Simulation summary

[optB88-vdW//rev-vdW-DF2] the reaction Ru(CH2CHCHCH2)(PhEt)* → Ru(CH2CHCHCH2)* + PhEt* on Ru(0001) precovered with 7.5 CO per nm², 1.59 nm² cell, PhEt: ethylbenzene (remark: the same calculation in rev-vdW-DF2 missed its lab check on clean surfaces' barriers): energy of the transition state relative to the gas-phase reactant = -1.39 eV, energy of the transition state less that on the clean surface, both relative to the gas = 1.76 eV